First-principles data

We ran AK13 on ordered Ga₀.₂Al₀.₈P₀.₄As₀.₆ [No. 160] (+3.6% shear deformation between [112̄0] and [0001]) and found that its calculated bandgap energy is 2.37 eV. When CoAu2Pd [P4/mmm] is calculated with PBEsol, the calculated bandgap energy is 0.00 eV. When zinc-blende Si₀.₅Ge₀.₅ (uniaxially strained by +1% along [001]) is calculated with rSCAN, the calculated bandgap energy is 0.71 eV. Experiment gives Si0.5Ge0.5 (alloy, amorphous) an optical gap of 1.43 eV (film, hydrogenated a-Si,Ge:H, about 50 at.% Ge, magnetron sputtered, Tauc plot). We ran HSE06+D3 on C₄H₆N₆O₃ [No. 15] (+1.2% biaxial strain parallel to (001)) and found that its calculated bandgap energy is 3.54 eV. We ran r2SCAN-L on Ta8Hg [I4/mmm] and found that its calculated bandgap energy is 0.00 eV. When C₁₀H₁₀O₄Se₂ [No. 2] (lattice fixed to that of C₁₀H₁₀O₄S₂) is calculated with HSE06+D3, the calculated bandgap energy is 3.71 eV. We ran HSE06 on Rh3AgCu2Al2 [Pmmm] and found that its calculated bandgap energy is 0.00 eV. We ran vdW-DF-cx on NbWMo₂Se₈ [No. 44] and found that its calculated bandgap energy is 0.00 eV.